Task: estimate the r2SCAN meta-GGA result for an O atom (bonded to 1 Ga and 2 Zn; 3.22 Å from the defect) at an O vacancy (charge +2; the missing O was bonded to 2 In and 1 Zn; nearest metals Zn at 2.0 Å, In at 2.1 Å, In at 2.3 Å, Zn at 2.7 Å and Zn at 3.1 Å) in non-crystalline InGaZnO4 (remark: such values missed their lab check; a learned potential made the glass).
Answer: NQCC C_Q for ¹⁷O 4.99 MHz and EFG asymmetry parameter η 0.54